DFT results

We ran TASK on r2SCAN geometries on 3C-SiC (F-43m) with N on 1.56% of the Si sites (7.6×10²⁰ cm⁻³) (periodic array of neutral dopants, at the undoped r2SCAN lattice, site symmetry 3m, no spin-orbit coupling) (remark: not checked against measurements) and found that its calculated average minority-spin in-gap impurity band energy relative to the VBM is 0.39 eV, its calculated offset from the valence band maximum to the lower edge of the minority-spin in-gap dopant band is 0.19 eV, its calculated energy above Ev of the top of the minority-spin impurity band in the band gap is 0.57 eV, its occupancy of the minority-spin in-gap impurity band is 100 %, its weight of the minority-spin in-gap impurity states on the N site is 20 % and its fraction of the minority-spin in-gap impurity band localized on the nearest neighbors of N is 25 %.
When an isolated pair of neutral Al and Ti atoms (lowest electronic state found, relative to the separate atoms) is calculated with scalar-relativistic MP2 (remark: not checked against measurements), the pair potential V(r) at r = 0.15 Å is 10032.2 eV, the pair potential V(r) at r = 0.2 Å is 5736.9 eV, the pair potential V(r) at r = 0.25 Å is 3616.3 eV, the pair potential V(r) at r = 0.3 Å is 2471.0 eV, the pair potential V(r) at r = 0.35 Å is 1730.0 eV and the pair potential V(r) at r = 0.4 Å is 1209.6 eV.
When the aqueous equilibrium [CdCl3(H2O)3]⁻ ⇌ [CdCl3(OH)]²⁻ + 2 H2O + H⁺ is calculated with PBE0-D3(BJ)/SMD//B3LYP-D4 with no outer waters and a literature proton hydration energy (remark: the same calculation in ωB97M-V/SMD missed its lab check; the method's mean absolute error on like measurements is 4.1 log units), the acid dissociation constant (pKa) at 25 °C is 10.5.
When CrB-type HfAl is calculated with optB88-vdW//rev-vdW-DF2, the harmonic formation enthalpy at 298 K is -0.397 eV/atom.
When the reaction SiH4 → SiH3* + H* on dried amorphous SiO2, with strained, exposed Si and 1.4 free OH per nm² (1.45 nm² cell, gas at 10 Pa) is calculated with transition-state theory on ωB97M-V//r2SCAN+rVV10 (remark: r2SCAN+rVV10 missed its lab check on sticking probabilities; one patch of a glass that a learned potential made; the slab has a lower form; with estimated vibrations), the log10 of the first-order rate constant for reaction of the adsorbed species, in s⁻¹, at 250 °C is 6.5.
We ran r2SCAN+rVV10 on wurtzite AlN with 8.33% Ca and 8.33% Si on the cation sublattice ((0001) thin film under -3% biaxial strain, one quasirandom Al40Ca4Si4N48 supercell) and found that its CN_eff(N) is 3.7 and its mean bond length around N is 1.857 Å.
We ran harmonic transition-state theory on optB88-vdW//rev-vdW-DF2 on breakdown of SiH2CH3 already adsorbed on Co/Si-terminated CoSi(100) into CH3* and SiH2* (remark: the same calculation in rev-vdW-DF2 missed its lab check on barriers) and found that its log10 of the rate constant of the forward reaction in s⁻¹ at 200 °C is 2.7, its log10 of the rate constant of the forward reaction in s⁻¹ at 300 °C is 4.3, its log10 of the rate constant of the forward reaction in s⁻¹ at 400 °C is 5.4 and its log10 of the backward rate constant in site⁻¹ s⁻¹ at 300 °C and unit coverages is 7.2.
We ran ωB97M-V//ωB97X-D3(BJ) on gaseous RuH2(CO)3 (name: tricarbonyldihydridoruthenium) and found that its energy of the rearranged cation relative to the cation at the neutral geometry is -1.58 eV and its energy of the relaxed anion relative to the anion at the neutral geometry is -0.19 eV.
When interstitial carbon in β-silicon nitride (space group P63/m, hexagonal) (net spin moment: 1 μB for charge +3, 0 μB for charge +2, metastable defect configuration for charge +2) is calculated with r2SCAN (remark: such barriers missed their lab check, and real ones can be far lower), the classical h⁺ capture barrier (CCD curve crossing, q_initial = +2) is 0.41 eV.
We ran harmonic transition-state theory on RPBE//rev-vdW-DF2 on the reaction Ru(acac)3* → Ru(CH3C(O)CHC(CH2)O)(acac)2* + H* on Ru(0001) precovered with 5.0 O per nm² (1.59 nm² cell, acac: acetylacetonate) (remark: any barrier to entering the layer is left out; may be too fast, as any rise to the separated fragments isn't counted) and found that its decadic logarithm of the reactive sticking coefficient at 300 °C in the absence of blocking by the layer is -28.5.
We ran r2SCAN + defect scattering theory on silicon-site niobium in CoSi2 (cobalt disilicide) (space group Fm-3m, cubic) (remark: not checked against measurements) and found that its dilute-limit defect resistivity per at.% is 12.4 μΩ cm per at.%.
When a Si dangling bond (backed by two Si and one Ge) with added H near the interface of HfO2/SiO2 on Si0.5Ge0.5(001) strained to Si (0.6 Å into the Si0.5Ge0.5 from interface 1, the upper (001) face of Si0.5Ge0.5 against SiO2) is calculated with HISS (remark: one site in one model; a lower structure may be missing; the same calculation in HSE06 missed its lab check), the hydrogen binding energy (positive when bound, relative to the free atom) for a charge-conserving reaction at q = 0 is 3.52 eV, the binding energy with respect to free atomic hydrogen (positive if favorable) for a Fermi level at the Si0.5Ge0.5 valence band edge is 3.52 eV, the energy cost of removing the bound H as a free atom with EF at mid-gap of Si0.5Ge0.5 is 3.52 eV and the binding energy relative to an isolated H atom with the Fermi level at the conduction band minimum of Si0.5Ge0.5 (positive = bound) is 3.14 eV.
When aluminum-site cadmium in B2 nickel monoaluminide (space group Pm-3m, cubic) is calculated with RPBE (remark: not checked against measurements), the trace of the relaxation volume tensor is 7.1 Å3, the slope of the defect formation energy versus biaxial strain in the (001) plane (tensile positive) is -46 meV/% and the slope of defect formation energy vs. axial tensile strain, uniaxial stress in the [100] direction is -14 meV/%.
When the gas-phase ion-pair formation e⁻ + MoCp(allyl)(CO) → MoCp(allyl)⁻ + CO⁺ + e⁻ is calculated with PBE0-D3(BJ)//ωB97X-D3(BJ) (remark: not checked against measurements; a ground state's spin is unsure), the thermochemical onset at 0 K is 15.29 eV.
We ran r2SCAN on the Σ25 (430)[001] symmetric tilt grain boundary in rock-salt ZrN (remark: may depend on the cell's size) and found that its site-to-nucleus distance of the largest interstitial site is 2.32 Å.
We ran CCSD(T)//ωB97X-D3(BJ) on the gas-phase dissociative electron attachment e⁻ + SiMe(NEt2) → Si(NEt2) + CH3⁻ (remark: not checked against measurements) and found that its thermochemical onset at 0 K is 3.02 eV.
We ran ωB97M-V//ωB97X-D3(BJ) on the gas-phase dissociation GeMe(NH2)⁻ → GeMe⁻ + NH2 (remark: not checked against measurements; more diffuse functions might bind the anion more; the ion is at best metastable) and found that its ΔE_diss(0 K) is 2.96 eV.
When the reaction C4H10O3P* + H* → C4H10 + HO3P* at a full inhibitor layer of butylphosphonic acid (bound by BuPO3H2 + OH* → PC4H10O3* + H2O; 5.4 per nm²) on amorphous Al2O3 with 7.2 OH per nm² (1.11 nm² cell) is calculated with transition-state theory on r2SCAN+rVV10 (remark: this method missed its lab check on layers' densities and losses; a higher saddle may lie on the way; one patch of a glass that a learned potential made; other bonds change too; the slab has a lower form; with estimated vibrations), the log10(A/s⁻¹) for the forward reaction at 250 °C is 13.0 and the decadic logarithm of the rate constant for the forward step in s⁻¹ at 250 °C is -19.1.
We ran r2SCAN+rVV10 on SiMe2Cl2 adsorbed on bare C54-TiSi2(001) (molecular adsorbate, areal density 0.64 nm⁻²) (remark: the thin slab distorts; the surface is metastable, as it has a lower form; at best metastable, as a reacted form is lower in r2SCAN+rVV10) and found that its net Bader charge of the adsorbate is -0.08 e and its ΔΦ_ads is -0.85 eV.
When interstitial tungsten in Pb2ZrTiO6 (PZT 50/50) (space group R3m, rhombohedral) is calculated with HSE06 (remark: a lower state may be missing; spin-orbit coupling matters here, and is left out; less sure for a partly filled d or f shell; an unsure finite-size correction; the host's gap is unsure; this method missed its lab check), the (4+/6+) charge transition level above the VBM is 2.25 eV and the (4+/6+) charge transition level below the CBM is 1.68 eV.
When the reaction SiBr2Cl* → SiBrCl* + Br* on Si-terminated tetragonal MoSi2(112) is calculated with RPBE//rev-vdW-DF2, the activation barrier relative to the adsorbed reactant is 0.45 eV.
When the activated complex of the bimolecular gas-phase abstraction in which MoOF4 and SiCl3 react to form MoOF3 and SiCl3F (along the doublet reaction coordinate) is calculated with ωB97X-D3(BJ), the imaginary-mode wavenumber (magnitude) is 581 cm^-1, the r(Mo–Si) for the extra bond linking the two reactants is 3.47 Å, the Mayer bond order of the additional Mo–Si bond between the two reactants is 0.19, the r(Mo–Cl) for the extra bond linking the two reactants is 3.21 Å, the Mayer bond order of the additional Mo–Cl bond between the two reactants is 0.18 and the Hirshfeld partial charge summed over the first reactant's atoms is -0.15 e.
We ran RPBE//rev-vdW-DF2 on dissociation of adsorbed SiH2OCH3 into SiHOCH3* and H* on Si-terminated TaSi2(10-12) (remark: not checked against measurements; the surface itself rearranges) and found that its reaction energy for separately adsorbed reactants and products is -0.15 eV.
We ran scalar-relativistic r2SCAN on a free pair of neutral copper and technetium atoms (lowest electronic state found, interaction energy divided by the bare nuclear Coulomb repulsion) (remark: not checked against measurements) and found that its φ(r = 0.3 Å) is 0.133, its φ(r = 0.35 Å) is 0.104, its φ(r = 0.4 Å) is 0.0827, its φ(r = 0.45 Å) is 0.0663, its φ(r = 0.5 Å) is 0.0542 and its φ(r = 0.6 Å) is 0.0346.
When gaseous Ge(CH2tBu)Cl3 (name: trichloro(neopentyl)germane) is calculated with ωB97X-D3(BJ), the r(Ge-C) (center to ligand) is 1.934 Å, the r(Ge-Cl) (center to ligand) is 2.134 Å, the min ∠C-Ge-Cl is 108 °, the θ_max(C–Ge–Cl) is 117 ° and the angle subtended at Ge by two Cl atoms is 106 °.
We ran optB88-vdW on rev-vdW-DF2 geometries on an ordered monolayer of the thiol C18H38S (R-SH → RS* + ½ H2, R = octadecyl) on bare Au(111) (5.49 molecules per nm², 2 per cell) (remark: not checked against measurements; noisy by about 0.05 eV; without the herringbone reconstruction) and found that its work function Φ of the uncoated substrate is 5.49 eV.
When H2PO4⁻-promoted hydrolytic scission of the Si–N bond of the Si3N4 model cluster SiF3-NHSiH3 in water (3 additional explicit H₂O, etchant at 1 mol L⁻¹, associative reaction path) is calculated with r2SCAN-D4/SMD//B3LYP-D4 (remark: this method missed its lab check; in ωB97M-V/SMD it lies below a neighboring minimum, so is no barrier from that side), the relative Gibbs energy of TS4 (hydrogen transfer, 25 °C, separated reactants taken as zero) is -41.4 kJ mol⁻¹ and the Gibbs energy of the seventh transition state relative to the separated reactants (H transfer, 25 °C) is -40.7 kJ/mol.
We ran r2SCAN on hydrogen interstitial (H_i) in amorphous In-Zn oxide with In:Zn = 1:3 (-1 charge state, Zn–OH–In hydroxyl, d(Zn–O) = 1.92 Å, d(In–O) = 2.19 Å, d(H···O) = 1.88 Å to the next O) (remark: a learned potential made the glass; this method's wavenumbers just missed their lab check) and found that its harmonic O-H stretching frequency is 3329 cm^-1, its O-H bond length is 0.985 Å and its net atomic charge of H from Bader analysis is 0.59 e.
We ran HISS on an O vacancy near the interface of HfO2/SiO2 on Si(001) (lower Si(001)/a-SiO2 interface (interface 4), 2.6 Å into the a-SiO2, site bonded to 2 Si) (remark: one site in one model; shallow levels aren't counted; includes a wider rearrangement of the stack) and found that its equilibrium charge state for any Fermi level position in the Si gap is 0.00 e.
We ran r2SCAN on an O atom (bonded to 2 In, 1 Ga and 1 Zn; 3.24 Å from the defect) at an O vacancy (charge +2; the missing O was bonded to 3 In and 1 Ga; nearest metals Ga at 2.1 Å, In at 2.5 Å, In at 2.5 Å, In at 2.6 Å and Zn at 2.8 Å) in amorphous In-Ga-Zn oxide (In:Ga:Zn = 4:1:1) (remark: such values missed their lab check; a learned potential made the glass; the sign means little, as η is near 1) and found that its ¹⁷O NMR quadrupolar coupling parameter C_Q is -2.44 MHz and its asymmetry parameter η of the electric field gradient tensor is 0.96.
When neutral Si–N bond hydrolysis in Si(OH)3–NHSi(CH3)3 (SiCN cluster model) in water (associative route in pure H₂O, 3 explicit waters in addition to the reactants) is calculated with ωB97M-V/SMD//B3LYP-D4 (remark: this method missed its lab check; the change with temperature is unreliable; ωB97M-V's Si-N barriers are far below those from measured etch rates), the overall free-energy barrier ΔG‡ (80 °C, largest climb from the reactants or any earlier minimum) is 93.1 kJ mol⁻¹, the log10 of the pseudo-first-order Eyring rate constant per bond in s⁻¹ at 80 °C in pure water is -0.9, the overall free-energy barrier ΔG‡ (160 °C, largest climb from the reactants or any earlier minimum) is 109.3 kJ mol⁻¹ and the log10 of the pseudo-first-order Eyring rate constant per bond in s⁻¹ at 160 °C in pure water is -0.2.
When the gas-phase reaction AlCl2(NHEt) → AlCl2 + NHEt is calculated with PBE0-D3(BJ) (remark: not checked against measurements), the bond-breaking enthalpy at 298 K is 395.7 kJ mol⁻¹ and the ΔrS(298 K, 1 bar) is 174 J/(mol K).